Simulation summary

Q: What does r²SCAN give for an O atom (bonded to 2 In and 2 Ga; to 2 In and 1 Ga without the defect; 3.18 Å from the defect) at interstitial H (charge -1; as a hydroxyl; nearest metals Ga at 2.4 Å, Zn at 2.8 Å, In at 2.9 Å, Ga at 3.0 Å and Ga at 3.2 Å) in low-density amorphous InGaZnO$_{4}$ (5.24 g/cm³) (remark: such values missed their lab check; a learned potential made the glass; it may ionize in a larger cell; metals trap two of the electrons, and in HSE06 such forms are almost never as stable as charge +1; includes a lasting rearrangement of the glass)?
A: The quadrupole coupling C_Q of ¹⁷O is 3.08 MHz and the field-gradient asymmetry η is 0.63.